MoC [#187], F diffusing interstitially, on the way F takes a site of C and pushes that atom out, in the fastest direction, along [001], under 1 bar of F2, as if the solution stayed dilute and no compound formed / r2SCAN + harmonic transition-state theory (remark: not checked against measurements) / log10 permeability in atoms/(m·s) at 100 °C: -45.5 / log10 permeability in atoms/(m·s) at 400 °C: -17.0 / log10 permeability in atoms/(m·s) at 800 °C: -3.8
Ti2AlC [#194], N diffusing interstitially, in the fastest direction, within the (001) plane, under 1 bar of N2, as if the solution stayed dilute and no compound formed / r2SCAN+rVV10 + harmonic transition-state theory on rescaled r2SCAN geometries and vibrations (remark: not checked against measurements; reaching this path from the most stable site may cost more; beyond the dilute limit, so only a formal value) / log10 permeability in atoms/(m·s) at 100 °C: 20.3 / log10 permeability in atoms/(m·s) at 400 °C: 19.4 / log10 permeability in atoms/(m·s) at 800 °C: 19.0
Ni2Al3 [#164], B diffusing interstitially, at rest B takes a site of Ni and pushes that atom out, in the fastest direction, within the (001) plane, under 1 bar each of B2H6 and H2, as if the solution stayed dilute and no compound formed / PBEsol + harmonic transition-state theory on rescaled r2SCAN geometries and vibrations (remark: not checked against measurements; the lowest interstitial has a host atom off its site, which may take a high barrier to reach; in the undisturbed crystal it would dissolve less, bind to vacancies more strongly and perhaps move faster; reaching this path from the most stable site may cost more) / log10 permeability in atoms/(m·s) at 100 °C: -2.5 / log10 permeability in atoms/(m·s) at 400 °C: 11.1
Ni2Si [#62], Cl diffusing interstitially, in the fastest direction, along [010], under 1 bar each of HCl and H2, as if the solution stayed dilute and no compound formed / PBEsol + harmonic transition-state theory on rescaled r2SCAN geometries and vibrations (remark: not checked against measurements; the small cell strains the interstitial, raising its energy; the small cell strains the saddle, raising its energy; an unconverged hop may be higher) / log10 permeability in atoms/(m·s) at 100 °C: -80.8 / log10 permeability in atoms/(m·s) at 400 °C: -37.2 / log10 permeability in atoms/(m·s) at 800 °C: -16.9
TaN [#187], P diffusing interstitially, at rest P takes a site of N and pushes that atom out, in the fastest direction, within the (001) plane, under 1 bar of P2, as if the solution stayed dilute and no compound formed / r2SCAN + harmonic transition-state theory (remark: not checked against measurements; the small cell strains the interstitial, raising its energy; the small cell strains the saddle, raising its energy; a lower path may have been missed) / log10 permeability in atoms/(m·s) at 100 °C: -120.1 / log10 permeability in atoms/(m·s) at 400 °C: -58.6 / log10 permeability in atoms/(m·s) at 800 °C: -30.2
HfN [#225], I diffusing interstitially, at rest I takes a site of N and pushes that atom out, under 1 bar of I2, as if the solution stayed dilute and no compound formed / RPBE + harmonic transition-state theory on rescaled r2SCAN geometries and vibrations (remark: not checked against measurements; the lowest interstitial has a host atom off its site, which may take a high barrier to reach; the small cell strains the interstitial, raising its energy; the small cell strains the saddle, raising its energy; a lower path may have been missed; reaching this path from the most stable site may cost more) / log10 permeability in atoms/(m·s) at 100 °C: -210.6 / log10 permeability in atoms/(m·s) at 400 °C: -108.9 / log10 permeability in atoms/(m·s) at 800 °C: -61.6
NiSi [#62], P diffusing interstitially, at rest P takes a site of Si and pushes that atom out, in the fastest direction, along [010], under 1 bar of P2, as if the solution stayed dilute and no compound formed / r2SCAN+rVV10 + harmonic transition-state theory on rescaled r2SCAN geometries and vibrations (remark: not checked against measurements; the lowest interstitial has a host atom off its site, which may take a high barrier to reach; in the undisturbed crystal it would dissolve less, bind to vacancies much more strongly and perhaps move faster; one saddle of the network is mostly a move of host atoms, with an assumed prefactor; reaching this path from the most stable site may cost more) / log10 permeability in atoms/(m·s) at 100 °C: -27.5 / log10 permeability in atoms/(m·s) at 400 °C: -7.7 / log10 permeability in atoms/(m·s) at 800 °C: 1.7
NbC [#225], B diffusing interstitially, under 1 bar each of B2H6 and H2, as if the solution stayed dilute and no compound formed / PBEsol + harmonic transition-state theory on rescaled r2SCAN geometries and vibrations (remark: not checked against measurements; the defect's cell may have distorted, which slightly raises its energy) / log10 permeability in atoms/(m·s) at 100 °C: -33.2 / log10 permeability in atoms/(m·s) at 400 °C: -6.1 / log10 permeability in atoms/(m·s) at 800 °C: 6.6
Ag [Fm-3m], Cl migration by the interstitial mechanism, under 1 bar of Cl2, as if the solution stayed dilute and no compound formed / r2SCAN+rVV10 + harmonic transition-state theory on rescaled r2SCAN geometries and vibrations (remark: not checked against measurements) / log10 permeability in atoms/(m·s) at 100 °C: -14.1 / log10 permeability in atoms/(m·s) at 400 °C: 0.2 / log10 permeability in atoms/(m·s) at 800 °C: 6.9
PtAl2 [Fm-3m], I migration by the interstitial mechanism, at rest I takes a site of Pt and pushes that atom out, under 1 bar of I2, as if the solution stayed dilute and no compound formed / r2SCAN+rVV10 + harmonic transition-state theory on rescaled r2SCAN geometries and vibrations (remark: not checked against measurements; the lowest interstitial has a host atom off its site, which may take a high barrier to reach; in the undisturbed crystal it would dissolve less, bind to vacancies much more strongly and perhaps move faster) / log10 permeability in atoms/(m·s) at 100 °C: -44.6 / log10 permeability in atoms/(m·s) at 400 °C: -16.5 / log10 permeability in atoms/(m·s) at 800 °C: -3.5
Ti2AlN [#194], F diffusing interstitially, in the fastest direction, within the (001) plane, under 1 bar of F2, as if the solution stayed dilute and no compound formed / r2SCAN+rVV10 + harmonic transition-state theory on rescaled r2SCAN geometries and vibrations (remark: not checked against measurements; one saddle of the network is mostly a move of host atoms, with an assumed prefactor; beyond the dilute limit, so only a formal value) / log10 permeability in atoms/(m·s) at 100 °C: 38.9 / log10 permeability in atoms/(m·s) at 400 °C: 29.7 / log10 permeability in atoms/(m·s) at 800 °C: 25.5